monoclinic ordered GeS0.5Te0.5 (010) surface (P21/m), 4.0 Å film | HISS | ionization potential (IP) 5.1 eV
tetragonal Ca2Rh (101) surface (I4/mcm), 11.5 Å film | r2SCAN | surface energy per unit area 0.7 J m-2
Si2Te2I (P-1), sheet, 2 layers | rVV10 | cleavage energy Ecl 0.3 J m-2
SnSeS, 2D sheet | LDA (remark: doubtful: the cell and its end members may not have kept one structure) | enthalpy of mixing from the two-dimensional end members SnS2 and SnSe2 of the same structure type 5.627 meV per atom
cubic ScCo (110) surface (Pm-3m), 8.7 Å film | LDA (remark: doubtful: it includes the strain energy of another functional's geometry) | surface energy per unit area 2.1 J m-2
orthorhombic Pb3SnSe3Te (Amm2), Na_{Pb} (next to 4 Se and 2 Te), 1 in 12 | MS-B86bl (remark: doubtful: it includes the strain energy of another functional's geometry) | ΔE_sub -0.8 eV
orthorhombic Ag2SnGeTe4 (Fmm2), neutral V_{Te} (site 1 of 2), 32-atom cell | r2SCAN | average outward displacement of the defect's nearest neighbors 0.685 Å | max. displacement of host atoms 1.537 Å
Hf2Zr2S5Se3 (P3m1), neutral S interstitial, 36-atom cell | r2SCAN+D3(BJ) | max. displacement of host atoms 1.037 Å
Cs4Rb4ZnHgBi4 (C2/m) | HSE06 | density ρ 4.252 g cm⁻³ | average nearest-neighbor distance 3.379 Å | cell length a 21.55 Å | lattice constant b 6.478 Å | unit cell dimension c 11.23 Å | lattice angle β of the conventional cell 100.1 degrees
MgScZn3 (P21/m), neutral Sc interstitial, 40-atom cell, from the pure elements | LDA (remark: doubtful: it includes the strain energy of another functional's geometry) | ΔEf 0.8 eV
monoclinic Li4Bi4SeS3 (Cm) | SOGGA | excess enthalpy over a mechanical mixture of P21/m LiBiS and P21/m LiBiSe -0.261 meV per atom
BaSnBi2, film, in (001) orientation,, about 9 Å thick (on the ordered crystal's own axes), with P for the outermost Bi | HSE06 | theoretical energy gap 0.0 eV